crystal, space group, functional, ΔH_mix relative to VRu (Pm-3m) and ZrRu (Pm-3m) [meV per atom], isotropic Poisson ratio (VRH), longitudinal sound velocity vl (polycrystalline) [km/s], transverse sound velocity vt of the polycrystalline aggregate [km/s], Debye temperature derived from elastic moduli [K]
Zr3VRu4, No. 229, HSE06 hybrid DFT, -13.13, 0.280, 6.076, 3.358, 439.0